According to r²SCAN + Landauer transport, the fcc Cu(111) / ~10 Å melt-quenched TiN / fcc Cu(111) junction (mean of 3 small samples, listed from the bottom up, close-packed rows parallel, the two leads aligned) (remark: this method missed its lab check on sharp joins of pure metals; a learned potential made the glass) has a specific resistance of 4.40 fΩ m².
At the r²SCAN+rVV10 level, one Ne atom in amorphous HfO2 (at one cell's lowest site, centred 2.07 Å from the nearest atom of the undisturbed glass, closest contact Ne to O 2.30 Å, at rest) (remark: a learned potential made the glass) shows a Bader topological charge of Ne of -0.05 e, a maximum atomic displacement of the glass of 0.23 angstrom and a strain energy of the glass network of 0.18 eV.
At the B2GP-PLYP-D3(BJ)//ωB97X-D3(BJ) level, gaseous AsH2Cl (name: chloroarsine) (remark: not checked against measurements) shows an IP_ad of 9.78 eV, an EA_ad of 0.85 eV and a negative-ion vertical detachment energy of 2.27 eV.
At the r²SCAN+rVV10 level, a 4-atom In cluster on Ru(0001), with a quarter layer of O in hcp hollows (2×2) (lowest form found, unreacted with the surface) (remark: this method missed its lab check; the slab's magnetism may be an artefact) shows an E<sub>b</sub>/n relative to isolated adatoms (positive = attractive) of 0.09 eV, an adatom detachment energy (one atom, final state an isolated adatom) of 0.04 eV, a per-atom atomization energy of the supported cluster, to free atoms and the bare surface of 3.23 eV and an energy required to break up into separate 2- and 2-atom clusters on the surface of 0.03 eV.
According to r²SCAN+rVV10, gadolinium-doped ZrO<sub>2</sub> in the polar Pca2_1 phase, Gd on 6.25% of cation sites with compensating V_O on 1.56% of O sites ((001) film at +1% biaxial strain, one quasi-random Zr30Gd2O63 cell, single domain, axis 1 the long one and 3 along the polarization as counted from fluorite) (remark: not checked against measurements) has a piezoelectric coefficient e<sub>33</sub> of -1.58 C/m2, a piezoelectric coefficient e<sub>31</sub> of -1.48 C/m2, a piezoelectric coefficient e<sub>32</sub> of -1.71 C/m2, a piezoelectric coefficient e<sub>15</sub> of -0.18 C/m2 and a piezoelectric coefficient e<sub>24</sub> of 0.76 C/m2.
At the r²SCAN+rVV10 level, the reaction [C4H9S]* + Ru(tmm)(CO)3 → [C4H9S]Ru(tmm)(CO)2* + CO (Ru(tmm)(CO)3 = tricarbonyl(trimethylenemethane)ruthenium) at a full inhibitor layer of butanethiol (bound by BuSH + OH* → C4H9S* + H2O; 5.6 per nm²) on Cu<sub>2</sub>O(100) slab with 5.6 bridge-bonded OH per nm² (native Cu oxide model) (1.43 nm² cell) (remark: not checked against measurements; from a constrained structure, not a true saddle) shows a transition-state energy relative to the separated reactants of 5.63 eV and a transition-state energy relative to the adsorbed state of 6.01 eV.
At the harmonic transition-state theory on optB88-vdW//rev-vdW-DF2 level, the reaction SiH2N(CH3)2* → SiHN(CH3)2* + H* on Si-terminated ZrSi2(021) (axes c < a < b) (remark: the same calculation in rev-vdW-DF2 missed its lab check on barriers) shows a log₁₀ of the forward rate constant k<sub>f</sub> (s⁻¹) at 200 °C of 7.7, a log₁₀ of the forward rate constant k<sub>f</sub> (s⁻¹) at 300 °C of 8.6, a log₁₀ of the forward rate constant k<sub>f</sub> (s⁻¹) at 400 °C of 9.3 and a log10 of the backward rate constant in site⁻¹ s⁻¹ at 300 °C and unit coverages of 6.8.
At the r²SCAN+rVV10 level, adjacent S vacancies in the same plane of free-standing monolayer 1T-SnS<sub>2</sub> (remark: such values missed their lab check) shows a trap level E<sub>t</sub> − E<sub>v</sub> (2+/1+) of 0.83 eV, a trap depth E<sub>c</sub> − E<sub>t</sub> (2+/1+) of 1.12 eV, a (+2/+1) transition level referenced to vacuum of -6.28 eV, a trap level E<sub>t</sub> − E<sub>v</sub> (1-/2-) of 2.54 eV, a trap depth E<sub>c</sub> − E<sub>t</sub> (1-/2-) of -0.59 eV and a (-1/-2) transition level referenced to vacuum of -4.57 eV.
At the rev-vdW-DF2 level, NO adsorbed on W(110) (remark: some starts fell apart, so it may be short-lived) shows a ΔE<sub>ZPE</sub> upon adsorption of 0.05 eV, a total net Bader charge summed over the adsorbate atoms of -1.40 e, a Δφ on adsorption at 1.14 nm² per adsorbate of 0.19 eV and a highest harmonic wavenumber of the adsorbate of 781 1/cm.
At the r2SCAN level, a free-standing 1.82 nm thick (110) film of NiAl (Pm-3m) (9 atomic layers, with 8.6 N atoms/nm² adsorbed in an ordered layer on the top face, 300 K, current along [001]) (remark: not checked against measurements; the adsorbed layer is unstable against desorbing as molecules) shows a ballistic conductance per unit width G/W of 18.1 G₀/nm, a specific ballistic conductance G<sub>b</sub>/A of 0.772 ×10¹⁵ S/m², a ballistic conductance per unit area relative to bulk of 0.782, a σ/σ<sub>bulk</sub> in the constant relaxation time approximation with τ = τ<sub>bulk</sub> of 0.571 and a ballistic conductance normalised by that of the bare film for the same transport direction of 0.791.
According to DD-PBE0 + transition-state theory with r²SCAN prefactors, a doubly H-occupied O vacancy in amorphous indium gallium zinc oxide (In:Ga:Zn = 5:1:6) (mean over sites) (remark: a learned potential made the glass; not checked against measurements; a larger cell would probably lower r2SCAN's barrier at some sites) has a decimal logarithm of the per-second rate of the lowest-barrier step from two metal-bonded H to H<sub>2</sub> at 100 °C, charge 0 of -5.8, a decimal logarithm of the per-second rate of the lowest-barrier step from two metal-bonded H to H<sub>2</sub> at 250 °C, charge 0 of -0.3 and a decimal logarithm of the per-second rate of the lowest-barrier step from two metal-bonded H to H<sub>2</sub> at 400 °C, charge 0 of 2.8.
According to r2SCAN, a Zn atom (bonded to 5 O; 3.01 Å from the defect) at interstitial H (charge -1; as H on metal; nearest metals Zn at 1.8 Å, In at 2.0 Å, In at 2.4 Å, Ga at 2.7 Å and Ga at 2.7 Å) in amorphous InGaZnO4 (cooled at 3 K/ps) (remark: such values missed their lab check; a learned potential made the glass; usually not the lowest form at this charge) has a ⁶⁷Zn NQCC (C_Q) of -13.6 MHz and an EFG asymmetry parameter η of 0.68.
According to DD-PBE0, an O vacancy holding one H in amorphous In-Zn oxide (In:Zn = 1:3) (21 sampled sites that can trap electrons, Fermi level at the conduction band minimum) (remark: a learned potential made the glass; not checked against measurements) has a fraction of sites for which q = +1 is the stable charge state of 100 %.
According to RPBE//r²SCAN+rVV10, gaseous AlF2(OCH3) (remark: only r2SCAN+rVV10 has a lab check's verdict) has an association energy of two monomers per dimer, negative if bound of -2.47 eV.
According to ωB97M-V without VV10//ωB97X-D3(BJ), gaseous Re(OH)2 (name: dihydroxorhenium) (remark: a ground state's spin is unsure) has an electric dipole moment of 0.59 D.
According to HSE06 on r²SCAN+rVV10 geometries, Y substituting for Hf at the 180° domain wall on (100) in ferroelectric orthorhombic (Pca2_1) Hf<sub>0.5</sub>Zr<sub>0.5</sub>O<sub>2</sub> (with the tetragonal pattern reversed and the polar layers in register, cations ordered in planes that alternate along c, charge -1, defect at (0, 0, 0) of the non-polar parent's cell, one defect per 51 Å² of wall, wall moving with oxygen crossing the cation plane) (remark: not checked against measurements) has a domain-wall motion barrier without the defect, for the same wall area of 0.106 eV.
At the rev-vdW-DF2 on r²SCAN+rVV10 geometries level, Cr single atom + V_Se(top) in free-standing 1T-PtSe<sub>2</sub> monolayer (remark: not checked against measurements) shows a penetration barrier from above, relative to the landing site of 1.93 eV and a crossing barrier from the lower face to the upper face, with the landed adatom as initial state of 0.19 eV.
At the r²SCAN+rVV10 level, magnesium-doped HfO<sub>2</sub> in the polar Pca2_1 phase, Mg on 3.12% of cation sites with compensating V_O on 1.56% of O sites (clamped to the polar phase's (111) plane at -3% biaxial strain, in its own lowest orientation, one quasi-random Hf31MgO63 cell) shows a mean Bader charge on Mg atoms of 1.76 e, a mean Bader charge on Hf atoms of 2.72 e and a mean Bader charge on O atoms of -1.37 e.
According to r²SCAN+rVV10//rev-vdW-DF2, SiCl3N(C(CH3)(NCH3))(CH3) adsorbed on Si-terminated IrSi(011) (axes b < a < c) (remark: the same calculation in rev-vdW-DF2 missed its lab check; a lower, chelated state may have been missed) has an adsorption energy (negative values indicate binding) of -1.71 eV and a formation energy relative to CH<sub>4</sub>(g), NH<sub>3</sub>(g), SiH<sub>4</sub>(g), HCl(g) and H<sub>2</sub>(g) of 0.23 eV.
According to B2GP-PLYP-D3(BJ)//ωB97X-D3(BJ), electron ionization of gaseous SiCl<sub>2</sub>(SH) with neutral loss of SiCl<sub>2</sub> to leave SH⁺ and 2 free electrons (remark: not checked against measurements) has a thermodynamic energy threshold E<sub>thr</sub> at 0 K of 12.32 eV.
According to r2SCAN, calcium-doped Hf<sub>0.5</sub>Zr<sub>0.5</sub>O<sub>2</sub> in the polar Pca2_1 phase, Ca on 3.12% of cation sites with compensating V_O on 1.56% of O sites ((111) film at -2% biaxial strain, one quasi-random Zr16Hf15CaO63 cell, lowest unconstrained path found for polarization reversal in 32 formula units) (remark: not checked against measurements) has a polarisation switching barrier of 29.6 meV per formula unit.
According to HSE06 on r²SCAN+rVV10 geometries, polar orthorhombic (Pca21) HfO2 with Ba on 3.12% of the cation sites and compensating vacancies on 1.56% of the O sites ((001) film at -1% biaxial strain, one quasi-random Hf31BaO63 cell, uniform polarization reversal with the polar and spacer layers swapping roles) has a calculated VBM–CBM gap (at the transition state) of 5.8 eV.
At the r²SCAN-D4//ωB97X-D3(BJ) level, the gas-phase dissociation B(SiCl3)Cl2 → B(SiCl3)Cl + Cl (remark: not checked against measurements) shows a bond cleavage energy at 0 K of 4.96 eV.
According to r2SCAN, an As interstitial in HfZrO<sub>4</sub> (P2<sub>1</sub>) (an ordered alloy) (remark: the guest may have taken a host atom's site) has a d<sub>min</sub>(As–Zr), q = -3 of 2.46 angstrom.